Computed values

Within r²SCAN, slip by 1/6[11-2] on (111) in Cu in Fm-3m (under 3% compressive strain along the plane's normal, counting the work against that constant stress) is found to have a slip vector length of 1.460 Å.
Within scalar-relativistic r2SCAN, an isolated Ca⁰–Ni⁰ atom pair (lowest electronic state found, head-on collision, by centre-of-mass energy) (remark: not checked against measurements) is found to have a distance of closest approach (at 1 eV) of 1.563 Å, a distance of closest approach (at 3 eV) of 1.477 Å, a distance of closest approach (at 10 eV) of 1.322 Å, a distance of closest approach (at 30 eV) of 1.137 Å, a distance of closest approach (at 100 eV) of 0.901 Å and a distance of closest approach (at 300 eV) of 0.697 Å.
Within transition-state theory on rev-vdW-DF2//r2SCAN+rVV10, the reaction O-H* + Hf(NMe2)4 → O-Hf(NMe2)3* + HNMe2 (Hf(NMe2)4 = tetrakis(dimethylamido)hafnium) at a full inhibitor layer of tris(dimethylamino)(methyl)silane (bound by SiMe(NMe2)3 + H* → SiC5H15N2* + C2H7N; 1.4 per nm²) on OH-terminated amorphous SiO2 (4.1 OH nm⁻²) (1.45 nm² cell, gas at 10 Pa) (remark: not checked against measurements; one patch of a glass that a learned potential made; the slab has a lower form; with estimated vibrations) is found to have a log10 of the net rate per site in s⁻¹, ignoring competing reactions (150 °C) of -4.9, a log10 of the net rate per site in s⁻¹, ignoring competing reactions (250 °C) of -5.0 and a log10 of the net rate per site in s⁻¹, ignoring competing reactions (350 °C) of -5.1.
the asymmetric 48.9° grain boundary (1 -4 0)/(-10 -2 7) (Σ51) in bcc Mo was studied in r2SCAN + Landauer transport (remark: this method missed its lab check), where its specific resistance equals 1.02 fΩ m², its mean electron reflection probability (incident from the (1 -4 0) grain) equals 56.4 %, its mean electron reflection probability (incident from the (-10 -2 7) grain) equals 54.2 % and its Landauer conductance per area equals 0.5424 ×10¹⁵ S/m².
Sc(Me-amd)Cp2 adsorbed on Al/Sc-terminated Al3Sc(111) (Me-amd: N,N'-dimethylacetamidinate) was studied in rev-vdW-DF2, where its shortest bond from adsorbate C to surface Sc equals 2.54 Å, its longest Sc-N bond length within the adsorbate equals 2.16 Å, its longest C-N bond length within the adsorbate equals 1.45 Å, its longest Sc-C bond length within the adsorbate equals 2.59 Å and its longest C-C bond length within the adsorbate equals 1.50 Å.
an interstitial In solute atom in organically modified silicate glass (SiCOH) with two methyl groups to every three Si (charge +1, mean over cells) was studied in PBEsol on r2SCAN geometries (remark: not checked against measurements; the glass is a bond-switching model), where its barrier to migrate 10 Å from its lowest site equals 0.76 eV.
a lone Ir adatom at a B-type step edge on the Ir(111) surface was studied in RPBE (remark: the same calculation in r2SCAN+rVV10 missed its lab check on metal adatoms), where its adsorption energy at the step's foot, from the free atom (negative if bound) equals -5.719 eV.
gaseous AlCl(NH3) (name: amminechloroaluminium) was studied in binary-encounter-Bethe (BEB) theory on Hartree-Fock orbitals with an ωB97M-V threshold (remark: not checked against measurements), where its electron-impact ionization rate coefficient (Maxwellian electrons, kT = 2 eV) equals 9.8e-16 m³/s, its electron-impact ionization rate coefficient (Maxwellian electrons, kT = 3 eV) equals 5.2e-15 m³/s, its electron-impact ionization rate coefficient (Maxwellian electrons, kT = 5 eV) equals 2.4e-14 m³/s and its electron-impact ionization rate coefficient (Maxwellian electrons, kT = 10 eV) equals 9.3e-14 m³/s.
Within RPBE + transition-state theory with r2SCAN vibrations, the Al adatom on Al-terminated D513 Cu2Al3(0001) (top atoms shifted to the lowest form found in the cut's own cell) (remark: the same calculation in r2SCAN missed its lab check on pure metals' adatoms; this form of the face wouldn't be stable in equilibrium) is found to have a log10 of the defect's own diffusion coefficient in cm²/s at 300 °C of -7.3.
Within GGA-PBEsol, Y-substituted Ga0.75Sc0.25N in the zinc blende structure, with an Y cation site fraction of 12.5% (stress-free, one quasi-random Ga30Sc12Y6N48 cell) (remark: not checked against measurements) is found to have a lattice constant a of 4.674 Å.
Within PBEsol (partly with r2SCAN force constants) + T-matrix and Boltzmann transport, arsenic incorporated on the oxygen sublattice in corundum (aluminum(III) oxide) (charge -1, no free-carrier scattering, 1e20 defects/cm³) (remark: the same calculation in r2SCAN missed its lab check on dopants that give free carriers) is found to have a mean phonon-defect scattering rate from the mass change alone (2 THz) of 0.45 ns⁻¹, a mean phonon-defect scattering rate from the mass change alone (3 THz) of 3.2 ns⁻¹, a mean phonon-defect scattering rate from the mass change alone (4 THz) of 19 ns⁻¹, a mean phonon-defect scattering rate from the mass change alone (6 THz) of 120 ns⁻¹, a mean phonon-defect scattering rate from the mass change alone (8 THz) of 63 ns⁻¹ and a mean phonon-defect scattering rate from the mass change alone (12 THz) of 31 ns⁻¹.
Antimony incorporated on the gallium sublattice in β-gallium sesquioxide (octahedral Ga site, neutral, averaged over directions) was studied in r2SCAN + T-matrix and Boltzmann transport (remark: this method missed its lab check), where its lattice thermal conductivity at 300 K (1e17 defects/cm³) equals 18.7 W/(m K), its lattice thermal conductivity at 300 K (1e18 defects/cm³) equals 18.6 W/(m K), its lattice thermal conductivity at 300 K (1e19 defects/cm³) equals 17.7 W/(m K), its lattice thermal conductivity at 300 K (1e20 defects/cm³) equals 13.5 W/(m K) and its lattice thermal conductivity at 300 K (1e21 defects/cm³) equals 6.45 W/(m K).
The reaction Nb-O + H2O → Nb-OH + H-O of one molecule with one Nb-O bond in vitreous Nb2O5 (at one 2 Å bond picked as typical, with the attacked Nb bonded to 6 O, and the leaving O to 2 Nb at an angle of 163° to the bond) was studied in PBE0-D3(BJ) on r2SCAN+rVV10 geometries (remark: the same calculation in r2SCAN+rVV10 missed its lab check on reaction energies; a learned potential made the glass; other bonds change too; the search is unsure in glasses with a metal; the attacked bond doesn't fully break), where its reaction energy (from the free gas and the empty glass, negative if favourable) equals 0.42 eV.
Within r²SCAN, a Zn atom (bonded to 3 O and 1 H; to 4 O without the defect; 1.94 Å from the defect) at an O vacancy holding one H (charge -1; as H on metal; the missing O was bonded to 2 In and 2 Zn; nearest metals Zn at 1.6 Å, In at 1.9 Å, Zn at 2.3 Å, In at 2.8 Å and Zn at 3.5 Å) in amorphous In-Ga-Zn oxide (In:Ga:Zn = 1:1:2) (remark: not checked against measurements; a learned potential made the glass; metals trap two of the electrons, and in HSE06 such forms are almost never as stable as charge +1; without the cell's charged background, about 0.2 eV higher per unit of positive charge; with the core hole its sign may differ) is found to have an initial-state Zn 1s binding-energy shift (relative to its element's mean in the defect-free film) of 0.39 eV and an initial-state Zn 1s binding-energy shift (relative to the same atom without the defect) of 0.38 eV.
electron-impact cracking of WCl5(OH) gas to WCl5⁺ + OH + 2e⁻ was studied in B2GP-PLYP-D3(BJ)//ωB97X-D3(BJ) (remark: not checked against measurements), where its thermochemical threshold energy at 0 K equals 11.43 eV.
Within r²SCAN, a free-standing (111) slab, 3.02 nm thick, of W (wolfram) in Im-3m (33 atomic layers, 300 K, current along [10-1], by projection on atomic spheres) is found to have a share of the ballistic conductance carried by surface states (over 75% of their weight within 5 Å of the surface) of 12 %.